Crystal; Space group; Case; expt.; Method; Calculated E_gap [eV]
Rb₂TiCl₄Br₂; I4/mmm, #139; -; -; HISS; 3.66
BaPt₂CuGa₄ (101̄0) surface; R3̄m, #166; thickness t = 3.7 Å; -; r2SCAN+SOC; 0.00
Pd₄Au₄Ag; -; (100)-oriented film, thickness: approx. 8 Å, indexing: ordered cell; -; r²SCAN; 0.00
Sb₂AsSe₂; C2/m, #12; -; -; HSE12s+SOC; 0.28
LiYbPb (112̄0) surface; P6̄m2, #187; thickness t = 4.8 Å; -; HSE06; 0.00
PtPdTe₃S; P3m1, #156; -; -; HSE06+D3(BJ); 0.00
Sc₃Zn₂Ga (112̄0) surface; P3̄m1, #164; thickness t = 7.0 Å; -; PBEsol; 0.00
Mg₂SiGeP₂As₂; C2, #5; -; -; GLLB-SC; 2.25
RbO4Br; Pnma; (100) surface, 4.7 Å film; -; HSE06; 6.22
Ca₈PtIn₂ (001) surface; C2/m, #12; thickness t = 20.2 Å; -; HSE06; 0.00
Ag₂ZnIn (100) surface; I4/mmm, #139; thickness t = 8.3 Å; -; r²SCAN; 0.00
LaRuSn₃ (100) surface; I4mm, #107; thickness t = 4.7 Å; bulk LaRuSn3 (Pr3Rh4Sn13 type, Pm-3n): band gap 0 eV (a metal, no gap); r2SCAN+SOC; 0.00
Pd₂Al; -; (001)-oriented film, thickness ≈ 15 Å; -; r²SCAN; 0.00
Cu₂Al; -; (001)-oriented film, about 11 Å thick, with tin in place of the outermost aluminum; -; r²SCAN; 0.00
In₄SiGeO₂; C2, #5; -; -; PBEsol; 0.00
LaAg₂Zn (112̄0) surface; R3̄m, #166; thickness t = 4.6 Å; -; HSE06; 0.00